Within PBEsol ΔSCF on r²SCAN+rVV10 geometries, an N atom (in C9H24N3Zr; bonded to 2 C and Zr; accepting an H bond from O; one of 3 alike) of the adsorbed product of the step O-H* + Zr(NEtMe)4 → O-Zr(NEtMe)3* + HNEtMe on hydroxylated (0001) surface of hexagonal La<sub>2</sub>O<sub>3</sub> with 10.0 OH groups per nm² (coverage 0.83 per nm²) (remark: its lab check passed, but had no case like this; one of several forms of this termination; the surface is metastable, as it has a lower form; the product may have lower forms; a little less sure, as it converged slowly) is found to have a core-level N 1s binding energy (from the vacuum level of the adsorbate-free surface, calibrated to one measured line) of 401.29 eV. Within r²SCAN+rVV10, the band of the bend of OH bonded to Si (mixed with the bend of OH bonded to Ru and Si; Si-O stretch of OH bonded to Si; the higher in wavenumber of 2 such; one mode per cell) at the reacting site before the step O-H* + O-Ru(C5H5)* → (O)2Ru* + CpH (earlier: RuCp2 binds at O-H and loses Cp as CpH) on amorphous SiO2 with 4.1 OH per nm² (1.5 nm² cell) (remark: not checked against measurements; one small patch, and a learned potential made the glass) is found to have an infrared intensity (per cell, field normal to the surface) of 1.4 km/mol. Dissolved V in Mo2C (Pbcn) (rich limits set by the pure elements or spontaneous vacancies, ignoring other compounds) was studied in r²SCAN (remark: not checked against measurements), where its equilibrium activation energy of diffusion as an interstitial, from its most stable site (Mo-rich) equals 5.75 eV and its equilibrium activation energy of diffusion as an interstitial, from its most stable site (C-rich) equals 6.01 eV. Y on Zr's site in monoclinic ZrO2 (P21/c) (charge +1, spin 1, about C1 symmetry, nucleus: Y with 7 O at 2.17 to 2.37 Å, part of the defect, 2.37 Å from the atom with the most spin) was studied in HSE06 (remark: a lower, rearranged state exists), where its net spin on the atom (in its Voronoi cell) equals -0.006 electrons, its net s spin on the atom (in its PAW sphere) equals -0.001 electrons, its net p spin on the atom (in its PAW sphere) equals -0.004 electrons, its net d spin on the atom (in its PAW sphere) equals -0.009 electrons and its net f spin on the atom (in its PAW sphere) equals 0.001 electrons. Interstitial He at the Si core of the Lomer edge dislocation in silicon carbide (F-43m) (Burgers vector 1/2⟨110⟩, line along ⟨110⟩, glide plane (001), core structure: 5/7 ring, one defect per 12.3 Å of line) was studied in r²SCAN (remark: this method missed its lab check in Si; the crystal between the cell's cores is strongly sheared), where its binding energy to the dislocation (positive if they attract, Fermi level 0.34 eV above the valence band) equals 1.51 eV and its binding energy to the dislocation (positive if they attract, Fermi level 1.66 eV above the valence band) equals 1.51 eV. A B-site vacancy complexed with O at the N position in zinc-blende boron nitride (charge +1, spin 3/2, about C3v symmetry, nucleus: N with 4 B at 1.56 to 1.57 Å, 2.41 Å from the atom with the most spin, mean of 6 alike) was studied in r²SCAN on HSE06 geometries (remark: a state with opposed spins is lower; not HSE06's ground state; in a test radical the isotropic part was over 25% off the all-electron value), where its isotropic ¹⁴N hyperfine coupling a equals 2.94 MHz and its axial ¹⁴N hyperfine coupling b (A∥ = a + 2b) equals 1.14 MHz. Within r²SCAN on HSE06 geometries, Co on Al's site in α-Al2O3 (R-3c) (charge -1, spin 3/2, about C3 symmetry, nucleus: Al with 6 O at 1.89 to 1.93 Å, 2.7 Å from the atom with the most spin) (remark: the isotropic part lacks core polarization) is found to have an isotropic ²⁷Al hyperfine coupling a of -0.18 MHz and an axial ²⁷Al hyperfine coupling b (A∥ = a + 2b) of 0.93 MHz. A recoiling Sb atom in aluminum antimonide (F-43m) (bonded to 4 Al, 144-atom cell at 0 K, kicked along [0.17 -1 0.01], 48° from pointing at a bonded neighbour, on a line that passes 1.8 Å from the Al atom 4.8 Å ahead, one trajectory after a recoil of 14.3 eV) was studied in r²SCAN molecular dynamics, where its distance of the struck atom from its site (at 75.89 fs) equals 2.80 Å, its distance of the struck atom from its site (at 117.34 fs) equals 3.69 Å, its distance of the struck atom from its site (at 170.91 fs) equals 4.11 Å, its distance of the struck atom from its site (at 258.56 fs) equals 4.39 Å, its distance of the struck atom from its site (at 385.18 fs) equals 4.37 Å and its distance of the struck atom from its site (at 574.35 fs) equals 3.94 Å. S diffusion along the coincidence interface of Ru(0001) with Si-terminated 3C-SiC(111) (matched at 4:3 surface cells, rotated by 30°, SiC strained by 1.4% and 1.4%) was studied in r²SCAN (remark: this method missed its lab check; an idealized interface), where its energy of the substitutional S above the most stable state of S there equals 0.00 eV, its energy of the pair of substitutional S and a vacancy on Ru sites above the most stable state of S there equals 1.07 eV and its energy of the S interstitial or interstitialcy above the most stable state of S there equals 1.36 eV. enol-form hfacH on a clean Al(111) surface (coverage 0.91 per nm², intact) was studied in r²SCAN+rVV10 in VASP (remark: this method missed its lab check), where its adsorption energy (negative if bound) equals -1.84 eV. A surface Hf atom (bonded to 6 O, and to F of the adsorbate; 1.3 Å below the adsorbate-free surface's top heavy atom; one of 4 alike) beside the adsorbed product of the step WF6 → WF5* + F* on clean (-111) face of HfO<sub>2</sub> in the monoclinic phase (coverage 0.76 per nm²) was studied in r²SCAN on r²SCAN+rVV10 geometries (remark: the product may have lower forms), where its Bader charge of Hf (ground state) equals 2.67 e, its Bader charge of Hf (with the core hole, counting its charge) equals 2.82 e and its range of the initial-state Hf 4f7/2 shifts over the like atoms (highest less lowest) equals 0.66 eV. Within PBEsol on HSE06 geometries, an O self-interstitial complexed with Ti at the Ga position in beta-gallium oxide (charge 0, spin 1/2, on the Ga site with 6 O at a mean 2.00 Å, about C1 symmetry, nucleus: O with 2 Ga at 1.88 to 1.94 Å, 1 Ti at 1.95 Å and 1 O at 1.97 Å, 1.97 Å from the atom with the most spin) (remark: this charge is never the stable one) is found to have an isotropic ¹⁷O hyperfine coupling a of -41.6 MHz, an axial ¹⁷O hyperfine coupling b (A∥ = a + 2b) of -52.7 MHz, a quadrupole coupling eQVzz/h of ¹⁷O of -2.31 MHz and a net spin on the atom (in its Voronoi cell) of 0.310 electrons. Within HSE06 on r²SCAN+rVV10 geometries, a BaTiO<sub>3</sub>-based perovskite alloy with 4 La on the Ba sublattice and 4 Al on the Ti sublattice per 8 formula units (one quasi-random cell, stress-free, space group Cc) (remark: not checked against measurements) is found to have a calculated band gap of 3.7 eV. C-doped 2H-WS<sub>2</sub> (P63/mmc) with 2.08% of S sites substituted (7.7×10²⁰ cm⁻³) (bulk layered crystal, periodic array of neutral dopants, at the undoped r2SCAN+rVV10 lattice, no spin-orbit coupling) was studied in HSE06 on r²SCAN+rVV10 geometries (remark: not checked against measurements), where its energy of the conduction valley at 0.25 of the way from K to H relative to the band edge (undoped host) equals 0.123 eV and its change on doping in the energy of the conduction valley at 0.25 of the way from K to H relative to the band edge equals -0.097 eV. the aqueous species Ce(C<sub>3</sub>H<sub>2</sub>O<sub>4</sub>)<sub>3</sub>(H<sub>2</sub>O)<sub>2</sub>³⁻ (distorted square antiprismatic, doublet, ligand bound by 6 carboxyl O; ligand, in any protonation state: malonate) was studied in ωB97M-V/SMD//B3LYP-D4 with no outer waters, where its lowest Wiberg bond order from Ce to the ligand's carboxyl O equals 0.27, its highest Wiberg bond order from Ce to the ligand's carboxyl O equals 0.43, its lowest Wiberg bond order from Ce to water equals 0.24 and its highest Wiberg bond order from Ce to water equals 0.27. An O atom (bonded to 2 In and 2 Zn; 2.74 Å from the defect) at an O vacancy (charge +2; the missing O was bonded to 2 In and 2 Zn; nearest metals Zn at 2.1 Å, In at 2.3 Å, In at 2.3 Å, Zn at 2.4 Å and Zn at 3.5 Å) in amorphous In-Ga-Zn oxide (In:Ga:Zn = 2:1:3) was studied in r²SCAN (remark: such values missed their lab check; a learned potential made the glass), where its quadrupole coupling C_Q of ¹⁷O equals 2.32 MHz and its field-gradient asymmetry η equals 0.78. A Ga atom (bonded to 4 O; 3.99 Å from the defect) at interstitial H (charge -1; as H on metal; nearest metals Ga at 1.7 Å, In at 1.9 Å, In at 2.9 Å, In at 3.2 Å and Ga at 3.6 Å) in a-InGaO (In:Ga = 2:1) was studied in HSE06 on r²SCAN geometries (remark: such values missed their lab check; a learned potential made the glass; usually not the lowest form at this charge), where its quadrupole coupling C_Q of ⁷¹Ga equals 13.7 MHz. Within r²SCAN, an O atom (bonded to 3 Ga; 3.15 Å from the defect) at an O vacancy (charge 0; the missing O was bonded to 2 In and 2 Ga; nearest metals Ga at 1.6 Å, In at 2.0 Å, In at 2.2 Å, Ga at 2.2 Å and Zn at 3.5 Å) in amorphous In-Ga-Zn oxide (In:Ga:Zn = 2:3:1) (remark: such values missed their lab check; a learned potential made the glass) is found to have a quadrupole coupling C_Q of ¹⁷O of 5.29 MHz and a field-gradient asymmetry η of 0.53. An Al-site vacancy complexed with S at the N position in wurtzite aluminum nitride (P6<sub>3</sub>mc) (charge 0, spin 1, about Cs symmetry, nucleus: Al with 4 N at 1.87 to 1.89 Å, 1.88 Å from the atom with the most spin, mean of 2 alike) was studied in HSE06 (remark: the isotropic part lacks core polarization), where its isotropic ²⁷Al hyperfine coupling a equals -14.1 MHz and its axial ²⁷Al hyperfine coupling b (A∥ = a + 2b) equals 0.65 MHz. W_6 on unpassivated Si(100) p(2×2) (buckled-dimer reconstruction) was studied in r²SCAN+rVV10 (remark: this method missed its lab check; reactions weren't searched for, so a lower one may exist), where its energy of a form that breaks surface bonds, relative to the lowest intact form equals -2.12 eV. An O atom (bonded to 4 Hf at 2.13 to 2.35 Å; 2.1 Å from the defect's centre; 6.3 Å into the amorphous HfO2 from the interface) at an O vacancy (charge +2; 4.2 Å into the amorphous HfO2 from the interface) in a stack of monolayer WSe<sub>2</sub> capped with amorphous HfO<sub>2</sub> was studied in PBEsol ΔSCF on HSE06+D3(BJ) geometries (remark: atoms' shifts narrowly missed their lab check; one small model of the interface; atoms move off their sites), where its core-level O 1s binding-energy shift (relative to the mean line inside the amorphous HfO2 without the defect) equals 0.50 eV, its initial-state part of the O 1s shift (relative to the mean line inside the amorphous HfO2 without the defect) equals 0.57 eV and its final-state (screening) part of the O 1s shift (relative to the mean line inside the amorphous HfO2 without the defect) equals -0.07 eV. Mg-Hf codoped zincblende Al<sub>0.75</sub>Sc<sub>0.25</sub>N with 8.33% and 8.33% of the cations replaced, respectively (stress-free, one quasi-random Al28Sc12Hf4Mg4N48 cell) was studied in HSE06 on r²SCAN+rVV10 geometries (remark: this method missed its lab check), where its calculated band gap (counting any defect levels) equals 3.3 eV. Within r²SCAN on r²SCAN+rVV10 geometries, a surface Pd atom (bonded to 9 Pd, and to C of the adsorbate; 0.1 Å above the adsorbate-free surface's top heavy atom) beside intact adsorbed acetylacetone (enol) on bare Pd(111) (coverage 0.95 per nm²) is found to have a Bader charge of Pd (ground state) of 0.05 e and a Bader charge of Pd (with the core hole, counting its charge) of 0.24 e. Within r²SCAN, the Cu-S pair (Cu on Ru's site and S on Ru's site) in ruthenium (P6<sub>3</sub>/mmc) (96-site supercell) (remark: not checked against measurements; only an order of magnitude, with no vibrational entropy) is found to have a log10 of the equilibrium pairing constant (the pairs' concentration over the product of the lone atoms', all per host atom, in dilute solution at 100 °C) of 5.6 and a log10 of the equilibrium pairing constant (the pairs' concentration over the product of the lone atoms', all per host atom, in dilute solution at 400 °C) of 3.4.